Calculated properties

We ran r2SCAN ΔSCF on r2SCAN+rVV10 geometries on a surface Ru atom (bonded to 4 H and 9 Ru; 0.1 Å above the adsorbate-free surface's top heavy atom) beside intact adsorbed CF on Ru(0001) with one fcc-bound H atom per top-layer Ru atom (coverage 0.99 per nm²) (remark: its lab check passed, but had no case like this; at best metastable, as a reacted form is lower; a bond of the surface opens) and found that its Ru 3d5/2 core-level binding energy relative to EF (calibrated against one experimental peak) is 279.93 eV, its Ru 3d5/2 chemical shift referenced to the substrate's own Ru 3d5/2 line is -0.07 eV, its initial-state part of BE(Ru 3d5/2) − BE(substrate Ru 3d5/2) is -0.16 eV and its final-state (screening) contribution to the Ru 3d5/2 binding energy shift from the substrate line is 0.09 eV.